In3Sc2La (space group P4/mmm) / LDA / N(E) within ~0.2 eV of E_F 0.651 states/eV per atom
SnGaSe3 (space group P-31m), +1.5% equibiaxial strain in (0001) / rVV10 / N(E) within ~0.2 eV of E_F 0.123 states/eV per atom / strain energy 4.188 meV atom⁻¹ / half-trace of the in-plane stress tensor (compression negative) 1.588 GPa
D022 NbPd3 (space group I4/mmm), -1% biaxial strain in the (110) plane / WC / N(E) within ~0.2 eV of E_F 0.476 states/eV per atom / average v_F 4.518 10⁵ m/s
Cu5RhPt2 (space group I4/mmm) / vdW-DF-cx / N(E) within ~0.2 eV of E_F 0.866 states/eV per atom
TiHf3C4 (space group I4/mmm) / r2SCAN / N(E) within ~0.2 eV of E_F 0.124 states/eV per atom
CaAuMnSi2 (space group I-4m2) / r2SCAN / N(E) within ~0.2 eV of E_F 0.280 states/eV per atom / electron spin polarization in an energy window around E_F -2.40 % / maximum atom-resolved spin moment 3.853 Bohr magnetons
Zr4PdAg (space group Cmmm), on the lattice of Zr4PdCu / r²SCAN+SOC / N(E) within ~0.2 eV of E_F 0.530 states/eV per atom
In2Zn (space group Cmmm) / PBEsol / N(E) within ~0.2 eV of E_F 0.417 states/eV per atom / direction-averaged ω_p 10.40 eV / direction-averaged resistivity scaling figure of merit (ρ_0λ) 6.826 10⁻¹⁶ Ω m²